Simulation summary

Formula	Space group	Method	Atomic volume [Å^3/atom]
GaBP2	P-4m2	PET-OMat-S (machine-learned potential)	15.9
Ir2Sb	Fm-3m	r²SCAN	18.2
ordered Sc0.75In0.25N	R-3m	GGA-PBEsol	11.5
Mo3Nb	P4/mmm	r²SCAN	16.1